{"compound": "Bi6SSe4Te4", "system": "ultrathin sheet", "method": "WC", "calculated lowest direct bandgap [eV]": 1.085}